Simulation summary

formula, system, theory, remark, reaction energy of the ligand's uptake [eV]
"a-SiO2, 1.4 free OH per square nanometre", "reaction Si(acac)2* + Hacac(g) → Si(acac)3* + H* (on O) at a top Si atom (originally bonded to 4 O), cell area 1.45 nm²", HSE06-D3(BJ)//r²SCAN+rVV10, "not checked against measurements; a state may be metastable; another Si also takes a fifth neighbour, which the equation doesn't show; crowded by its periodic images; one patch of a glass that a learned potential made; the site is in a strained three-membered ring; the surface is metastable, as it has a lower form", -0.46
6-fold site of α-AlF3(01-12), "reaction Al* + CH3CN(g) → Al(CH3CN)* at a top Al atom (originally bonded to 6 F), cell area 1.92 nm²", rev-vdW-DF2//r²SCAN+rVV10, not checked against measurements; a state may be metastable, -1.47
sixfold-coordinated site on ScF3(100), "reaction ScI2* + F* + SiI4(g) → ScI3* + SiFI3(g) at a top Sc atom (originally bonded to 6 F), cell area 1.62 nm²", rev-vdW-DF2//r²SCAN+rVV10, not checked against measurements; a state may be metastable, 0.57
fluorinated (-111) surface of monoclinic ZrO2 with 18.0 F atoms per nm², "reaction Zr(OCH3)3* + F* + Si(CH3)3(OCH3)(g) → Zr(OCH3)4* + SiF(CH3)3(g) at a top Zr atom (originally bonded to 6 F; already out on the surface, 6.4 Å from its lattice site), rebuilt surface geometry, in-plane cell area 1.33 nm²", ωB97M-V//r²SCAN+rVV10, "not checked against measurements; includes a rearrangement of the surface; the surface has many rebuilt forms, and lower ones may exist; the surface is metastable, as it has a lower form", -0.27
β-ZrF4(100) with one added ZrF4 unit, "reaction Zr* + F* + Hdmae(g) → Zr(dmae)* + HF(g) (dmae = 2-dimethylaminoethoxide) at the added Zr atom (originally bonded to 6 F), 1.54 nm² cell", HSE06-D3(BJ)//r²SCAN+rVV10, not checked against measurements, -1.14
beta-ZrF4 (100), "reaction Zr(OH)2* + F* + H2O(g) → Zr(OH)3* + HF(g) at a top Zr atom (originally bonded to 6 F), cell area 1.54 nm²", ωB97M-V//r²SCAN+rVV10, not checked against measurements, 0.37
(110) ZnF2 surface, "reaction Zn* + NMe3(g) → Zn(NMe3)* at a top Zn atom (originally bonded to 5 F), cell area 1.65 nm²", ωB97M-V//r²SCAN+rVV10, not checked against measurements, -1.71
bare rutile TiO2(110), "reaction Ti(OiPr)* + iPrOH(g) → Ti(OiPr)2* + H* (on O) at a top Ti atom (originally bonded to 5 O), 1.15 nm² cell", ωB97M-V//r²SCAN+rVV10, not checked against measurements; a state may be metastable; sensitive to the slab's thickness, -0.05
GaF3(01-12) at its fivefold site, "reaction Ga(C2H5)* + F* + Zn(C2H5)2(g) → Ga(C2H5)2* + ZnF(C2H5)(g) at a top Ga atom (originally bonded to 5 F), 2.01 nm² cell", ωB97M-V//r²SCAN+rVV10, not checked against measurements; a state may be metastable, 0.89
fluorinated (111) facet of bixbyite Y2O3 carrying 3.1 F per square nanometre, "reaction Y(NMe2)* + F* + HNMe2(g) → Y(NMe2)2* + HF(g) at a top Y atom (originally bonded to 3 O and 3 F), cell area 1.94 nm²", r²SCAN+rVV10, not checked against measurements; a state may be metastable, 2.12
clean CoO(100) slab, "reaction CoCl2* + PMe3(g) → CoCl2(PMe3)* at a top Co atom (originally bonded to 5 O), cell area 1.42 nm²", rev-vdW-DF2//r²SCAN+rVV10, not checked against measurements; includes a rearrangement of the surface; its electronic state is in doubt, -1.53